At the PBEsol ΔSCF on r2SCAN+rVV10 geometries level, a C atom (in C5H5; bonded to H and 2 C, and to Al of the surface) of the adsorbed product of the step RuCp2 → Ru(C5H5)* + C5H5* on pristine aluminum (111) substrate (areal coverage of 0.91 per square nanometer) (remark: its lab check passed, but had no case like this; the product may have lower forms) shows a C 1s BE (vs. EF, one-point calibration to experiment) of 284.34 eV. According to r2SCAN+rVV10, a short-circuited Ru(0001)/Hf0.5Zr0.5O2(111)/Ru(0001) capacitor with a polar Pca2_1 film (6 cation planes thick, ordered alloy, hcp Ru strained to fit the film, abrupt single-domain model, polarization counted from cubic fluorite, with Sr in place of all the outermost cations and 1 O removed for each outermost cation at its top interface, polarized toward the top interface) (remark: not checked against measurements; rough, as the potential in the film isn't linear) has an internal electric field along the film normal (positive along the polarization) of 6.9 MV/cm. At the HSE06 on r2SCAN geometries level, a Zn atom (bonded to 4 O at 1.95 to 1.99 Å) in amorphous In-Ga-Zn oxide (In:Ga:Zn = 1:1:4) (defect-free, quenched sample 6) (remark: such values missed their lab check; a learned potential made the glass) shows a nuclear quadrupole coupling constant C_Q of ⁶⁷Zn of 13.8 MHz. According to rev-vdW-DF2, HCOOH* → HCO* + OH* on Rh(211) precovered with 5.6 Cl atoms/nm² (in-plane cell area 1.07 nm²) (remark: not checked against measurements) has a ΔE_rxn (species adsorbed separately) of 0.32 eV. At the r2SCAN ΔSCF on r2SCAN+rVV10 geometries level, a W atom (bonded to 6 F, and to Ge of the surface) of intact adsorbed WF6 on pristine p(2×2)-reconstructed Ge(100) with buckled dimers (areal coverage of 0.78 per square nanometer) (remark: its lab check passed, but had no case like this; partly dissociated, with a bond stretched by over 18%; its calibration, in a metal, may not carry over; less sure, as electrons probably drifted into a level that the hole pulls down; less sure for a transition metal in a compound) shows a W 4f7/2 binding energy (referenced to the vacuum level of the adsorbate-free surface, calibrated to one measured line) of 40.54 eV. At the r2SCAN+rVV10 level, a free-standing ZrO2 slab (parent phase: polar orthorhombic Pca21, orientation: (100), cation layers: 6) (polar axis c, 1×2 cell, bare, doped with 1 La for Zr and 1 F for O per 51 Å² cell, dopants in the middle layers) (remark: not checked against measurements) shows a ΔE_sol for host + hexagonal La2O3 + HF → La-doped host + monoclinic ZrO2 + H2O of -0.335 eV per La and an unsigned change in vacuum-level step relative to the undoped film of 0.28 eV. According to rev-vdW-DF2, the decomposition Mo((CH3)3CN)2(N(CH3)2)2(a) → Mo((CH3)3CN)(N(CH3)2)2(a) + (CH3)3CN(a) on pre-covered Mo(321), 9.0 NH nm⁻² (in-plane cell area 1.67 nm²) (remark: this method missed its lab check on clean surfaces' barriers; the barrier may be far too high, as the path may not begin at the reactant's lowest pose; the layer rearranges into a higher form than its reference, and a lower one may exist; the search may have missed a lower arrangement of the layer; DFT didn't follow the whole path; the clean surface's value is doubtful) has a change in transition-state energy from the clean surface, with both energies relative to the gas of 4.83 eV. According to r2SCAN+rVV10, the reaction NH3(g) → N(surface) + 3/2 H2(g) on ruthenium (10-10) surface, bare before adsorption, with 4.4 × 10¹⁴ N atoms/cm² adsorbed (surface area of 0.92 nm² per cell) (remark: this method missed its lab check; r2SCAN+rVV10's magnetism here may be an artefact) has a mean energy of reaction for building up this coverage from zero of 0.16 eV. At the RPBE level, Au diffusion along the coincidence interface of Cu(111) with N-terminated WC-type TaN(0001) (matched at 4:3 surface cells, rotated by 30°, TaN strained by -0.6% and -0.6%) (remark: the same calculation in r2SCAN missed its lab check; an idealized interface) shows an activation energy for diffusion along [-101] (including any defect formation energy) of 1.54 eV, an activation energy for diffusion along [1-21] (including any defect formation energy) of 1.54 eV, a change in diffusion activation energy from bulk to boundary (direction of lowest activation energy) of -0.03 eV and a Qgb,min − Q_bulk + E_seg of -0.09 eV. According to harmonic transition-state theory on r2SCAN+rVV10//rev-vdW-DF2, Al(C2H5)Br2* → Al(C2H5)Br* + Br* on D0₂₃-ZrAl3(110), Al-terminated (remark: the same calculation in rev-vdW-DF2 missed its lab check on barriers) has a log10(kf/s⁻¹) at 200 °C of 12.0, a log10(kf/s⁻¹) at 300 °C of 12.1, a log10(kf/s⁻¹) at 400 °C of 12.1, a common logarithm of the rate constant of the back reaction in s⁻¹ per site, at 300 °C and unit coverages of 10.8 and a log10 of the reaction probability per gas-surface collision at 300 °C of 0.0. According to DFT (PBEsol), randomly placed Al atoms on Si sites in TiSi2 (Fddd) (6.2 per 100 lattice sites, or 9% of the Si sites) has a typical dNN(Al–Al) of 3.13 Å, a typical nearest-neighbor distance from Al to Ti of 2.60 Å, a typical nearest-neighbor distance from Al to Si of 2.56 Å, a typical dNN(Ti–Ti) of 3.14 Å, a typical nearest-neighbor distance from Ti to Si of 2.53 Å and a typical dNN(Si–Si) of 2.52 Å. At the HSE06 ΔSCF on r2SCAN+rVV10 geometries level, an S atom (bonded to H and C, and to Al of the surface) of intact adsorbed HexSH on Al2O3 (amorphous, 7.2 surface OH per nm²) (areal coverage of 0.45 per square nanometer) (remark: its lab check passed, but had no case like this; one small patch, and a learned potential made the glass; the surface is metastable, as it has a lower form) shows a S 2p3/2 binding energy (referenced to the vacuum level of the adsorbate-free surface, calibrated to one measured line) of 169.28 eV.